Computed values

| Compound | Space group | System | Functional | Remark | Result |
|---|---|---|---|---|---|
| AsBrCaCd | Pmm2 | at 1 gigapascals | GGA-PBE | doubtful | hole mass (harmonic mean over directions) 1.895 m_e |
| GdGe₂Ru₂ | I4/mmm | in the unit cell of GdFe₂Ge₂ | r²SCAN | doubtful | spin polarisation near the Fermi level -4.92 % |
| Zr3Mo2N5 | R-3m | - | GGA-PBEsol | - | lattice constant a 3.168 Å; lattice constant c 37.87 Å; density 8.109 g/cm³; mean distance to the nearest neighbour 2.212 Å; shortest distance from Mo to its first shell of neighbours 2.191 Å; longest distance from Mo to its first shell of neighbours 2.195 Å |
| corundum-type In₂O₃ | R3̄c | - | LDA | - | lowest optical phonon at the zone centre (negative if imaginary) 127.1 cm⁻¹ |
| GeN₈Si₅ | Pm | (001) in-plane biaxial strain of -2% | r²SCAN | - | computed band gap 4.84 eV |
| O₅Ta₂ | Pmmn | - | SevenNet-l3i5+D3(BJ) (machine-learned potential) | - | energy relative to the Cm structure -47.33 meV/atom |
| antiperovskite Cr₃GaN | - | - | GGA-PBEsol | - | Poisson's ratio (Hill average) 0.296; longitudinal speed of sound in a polycrystal 7.597 km/s; transverse speed of sound in a polycrystal 4.087 km/s; elastic Debye temperature 615.0 K |
| AlGa₂InO₆ | P3̄m1 | - | GGA-PBEsol | - | elastic constant C13 125.4 GPa; elastic constant C33 309.4 GPa; elastic constant C44 98.76 GPa; Poisson's ratio (Hill average) 0.329; longitudinal speed of sound in a polycrystal 7.148 km/s; transverse speed of sound in a polycrystal 3.612 km/s |
| Ag₂MnO₄Si | P3̄m1 | (0001) plane strained biaxially by +4.5%, remaining dimensions unchanged | PBE+D3(BJ) | doubtful | energy relative to the unstrained cell 52.63 meV/atom |
| SbB2N3 | P63/mmc | - | rev-vdW-DF2 | - | volume 11.7 Å³ per atom |
| Na2TaNbO6 | R3 | - | GGA-PBE | - | density 5.623 g/cm³; mean distance to the nearest neighbour 2.025 Å; lattice constant a 5.548 Å; lattice constant c 13.82 Å; mean distance from the Na site to its 6 nearest neighbours 2.530 Å |
| Fe₂Ni₃Pt₃ | Pmmm | - | MACE-MPA-0 (machine-learned potential) | - | energy of formation -0.19 eV per atom |